crystal & symmetry & case & observed & method & remark & result \\
\hline
AlCN2 & P63/mmc & - & - & PBEsol & doubtful & near-Fermi-level density of states (DOS, window half-width ≈ 0.2 eV) 0.314 states/eV per atom \\
FeIr6Pd & P4/mmm & - & - & PBE & - & near-Fermi-level density of states (DOS, window half-width ≈ 0.2 eV) 1.354 states/eV per atom; spin polarization near the Fermi level 28.43 %; maximum local spin moment 2.489 Bohr magnetons \\
Ti2NbPt & Fm-3m & - & - & PBEsol & - & near-Fermi-level density of states (DOS, window half-width ≈ 0.2 eV) 0.975 states/eV per atom; mean Fermi velocity ⟨v_F⟩ 2.821 10⁵ m/s; VRH shear modulus G 75.07 GPa; aggregate Young's modulus Y (VRH) 198.7 GPa; elastic constant C11 310.5 GPa; elastic constant C12 126.3 GPa \\
AuTe2Cl & Cmcm & at 1 GPa & - & PBE & doubtful & near-Fermi-level density of states (DOS, window half-width ≈ 0.2 eV) 0.096 states/eV per atom \\
AuPb2Ga2 & Aea2 & on the lattice of AuPb2Sn2 & - & RPBE & - & near-Fermi-level density of states (DOS, window half-width ≈ 0.2 eV) 0.509 states/eV per atom \\
Sn5C3Ge2 & P3m1 & - & - & PBEsol & - & near-Fermi-level density of states (DOS, window half-width ≈ 0.2 eV) 0.216 states/eV per atom \\
YB6 (yttrium hexaboride) & Pm-3m & - & Young's modulus = 383 GPa & PBEsol & - & near-Fermi-level density of states (DOS, window half-width ≈ 0.2 eV) 0.121 states/eV per atom; aggregate Young's modulus Y (VRH) 209.7 GPa; elastic constant C11 471.2 GPa; elastic constant C12 30.70 GPa \\
Ag3Zn3Ga2 & P-6m2 & - & - & PBE & - & near-Fermi-level density of states (DOS, window half-width ≈ 0.2 eV) 0.239 states/eV per atom \\
NbWMo2S5Se3 & - & sheet, +1% biaxial strain in its plane & - & PBE & - & near-Fermi-level density of states (DOS, window half-width ≈ 0.2 eV) 0.315 states/eV per atom; E(ε) − E(0) 2.469 meV/atom; average in-plane stress (tensile positive) 1.399 N/m \\
SrAl4 & I4/mmm & on the lattice of SrGa4 & - & PBEsol & - & near-Fermi-level density of states (DOS, window half-width ≈ 0.2 eV) 0.260 states/eV per atom; ħω_p (directional average) 4.291 eV; Drude ħω_p (ab-plane component) 4.934 eV; bare c-axis plasma frequency ω_p,c 2.563 eV; (ρλ)_avg over directions 21.33 10⁻¹⁶ Ω m²; ρλ perpendicular to the c-axis 16.70 10⁻¹⁶ Ω m² \\
SnZnS2 & P4/mmm & - & - & r2SCAN & - & near-Fermi-level density of states (DOS, window half-width ≈ 0.2 eV) 0.200 states/eV per atom \\
ZrPt2Se6 & P-3m1 & +2.4% biaxial strain in the (0001) plane & - & rev-vdW-DF2 & - & near-Fermi-level density of states (DOS, window half-width ≈ 0.2 eV) 0.186 states/eV per atom; E(ε) − E(0) 12.03 meV/atom; average of the two in-plane principal stresses (tension taken as positive) 3.589 GPa \\
PdNiSi2 & P4mm & at 4.5 GPa & - & PBE & - & near-Fermi-level density of states (DOS, window half-width ≈ 0.2 eV) 0.274 states/eV per atom; mean Fermi velocity ⟨v_F⟩ 6.449 10⁵ m/s \\
CdSnSeTe & P-6m2 & - & - & r2SCAN+D3(BJ) & - & near-Fermi-level density of states (DOS, window half-width ≈ 0.2 eV) 0.160 states/eV per atom \\
In2NAs & P3m1 & -0.5% biaxial strain in the (10-10) plane & - & PBE & - & near-Fermi-level density of states (DOS, window half-width ≈ 0.2 eV) 0.191 states/eV per atom \\
GdHgTl & P63/mmc & - & - & PBE & doubtful & near-Fermi-level density of states (DOS, window half-width ≈ 0.2 eV) 1.136 states/eV per atom; spin polarization near the Fermi level -39.22 % \\
Fe3CoB4 & Pm & -1% uniaxial strain along [001] & - & PBE & - & near-Fermi-level density of states (DOS, window half-width ≈ 0.2 eV) 0.711 states/eV per atom; spin polarization near the Fermi level -72.53 %; maximum local spin moment 1.264 Bohr magnetons; E(ε) − E(0) 0.613 meV/atom; σ (uniaxial, tension positive) -2.300 GPa \\
PtSn & Pm-3m & on the lattice of CoSn & - & LDA & - & near-Fermi-level density of states (DOS, window half-width ≈ 0.2 eV) 0.252 states/eV per atom; mean Fermi velocity ⟨v_F⟩ 11.48 10⁵ m/s; VRH shear modulus G 52.90 GPa; aggregate Young's modulus Y (VRH) 152.6 GPa; elastic constant C11 459.0 GPa; elastic constant C12 431.6 GPa \\
CoSbO4 & I-4m2 & +1.6% biaxial strain in the (100) plane, other dimensions held & - & PBE & - & near-Fermi-level density of states (DOS, window half-width ≈ 0.2 eV) 0.387 states/eV per atom; spin polarization near the Fermi level -52.61 %; E(ε) − E(0) 6.208 meV/atom; average of the two in-plane principal stresses (tension taken as positive) 5.287 GPa \\
TaMoC2 & R-3m & - & - & rSCAN & - & near-Fermi-level density of states (DOS, window half-width ≈ 0.2 eV) 0.421 states/eV per atom; mean Fermi velocity ⟨v_F⟩ 6.066 10⁵ m/s \\
monoclinic cobalt monogermanide & - & +3% biaxial strain in the (001) plane & - & PBE & - & near-Fermi-level density of states (DOS, window half-width ≈ 0.2 eV) 0.684 states/eV per atom; E(ε) − E(0) 20.38 meV/atom; average of the two in-plane principal stresses (tension taken as positive) 7.796 GPa \\
HfFe5Sn2Ge2 & Cm & - & - & PBE & - & near-Fermi-level density of states (DOS, window half-width ≈ 0.2 eV) 0.679 states/eV per atom; spin polarization near the Fermi level -25.91 %; maximum local spin moment 2.451 Bohr magnetons \\
antiperovskite Cr3GaN & - & +2% biaxial strain in the (001) plane & - & LDA (VWN) & - & near-Fermi-level density of states (DOS, window half-width ≈ 0.2 eV) 1.043 states/eV per atom \\
LiNbS3 & R-3c & - & - & r2SCAN & doubtful & near-Fermi-level density of states (DOS, window half-width ≈ 0.2 eV) 0.060 states/eV per atom \\